DFT results

1. amorphous SiO2 with 1.4 × 10¹⁴ free OH groups/cm², etch step (*O)Si(OH)3 + H2O(g) → *OH + Si(OH)4(g) (H2O breaking the last Si-O back bond; once the site has reacted with 2 H2O), Si center with Si-O distances of 1.62, 1.63, 1.63 and 1.64 Å before reaction, 1.64 Å bond cleaved, 1.45 nm² simulation cell: rev-vdW-DF2//r²SCAN+rVV10 (remark: r2SCAN+rVV10 missed its lab check on barriers; a higher saddle may lie on the way; one patch of a glass that a learned potential made; one site of one small amorphous model; the barrier may be largely the molecule's release from another site; the surface is metastable, as it has a lower form) ΔE‡ relative to the adsorbed reactants 1.79 eV, ΔE_TS vs. isolated reactants 0.62 eV, backward barrier from the surface-bound products 0.94 eV, effective activation energy E_a,eff (largest rise from any state to any subsequent state, desorption included) 1.96 eV
2. hydrogen-passivated Si(100)-2×1 surface with one hydrogen atom on each dimer atom, etch step H2O2(g) → H2O (near the surface, with no covalent bond to it) + O (on the site's neighbour Si and a further Si), with the surface's Si-Si parted (the first reaction of H2O2 near the C-Si back bond of (*Si)2(*SiH)CH; C in place of the reacting Si atom), cell area 1.18 nm²: r²SCAN+rVV10 (remark: this method missed its lab check on barriers; another bond may react more easily) ΔE‡ relative to the adsorbed reactants 0.53 eV, ΔE_TS vs. isolated reactants 0.13 eV, backward barrier 5.77 eV, effective barrier (largest energy rise from an earlier to a later state along the pathway) 0.53 eV
3. H/Ge(111) at a coverage of one H on every top-layer Ge atom, etch step (*Ge)GeH(OH)2 + HF(g) → *GeH + GeHF(OH)2(g) (HF breaking the last Ge-Ge back bond), cell area 1.25 nm²: HSE06-D3(BJ)//r²SCAN+rVV10 with a ωB97M-V cluster correction (remark: r2SCAN+rVV10 missed its lab check on barriers) ΔE‡ relative to the adsorbed reactants 2.07 eV, ΔE_TS vs. isolated reactants 1.61 eV, backward barrier from the surface-bound products 1.91 eV
4. β-Si3N4(0001) (NH2: 6.0 nm⁻², NH: 6.0 nm⁻²), etch step (*N)2(*NH)GeF + HF(g) + H2O(g) → (*N)2GeF2···*NH2 + H2O(g) (HF adding across the Ge-N back bond (to *NH), with H2O as the proton's relay; Ge in place of the reacting Si atom), cell area 1.50 nm²: HSE06-D3(BJ)//r²SCAN+rVV10 (remark: r2SCAN+rVV10 missed its lab check on barriers; a proton is already shared or passed in the adsorbed state) ΔE‡ relative to the adsorbed reactants 1.26 eV, effective activation energy E_a,eff (largest rise from any state to any subsequent state, desorption included) 1.26 eV